Calculations on Hf3ZrS3Se5 [P1] with GGA-PBEsol yield a calculated widest gap in the density of states around E_F of 0.378 eV and a calculated occupied-unoccupied gap of 0.378 eV.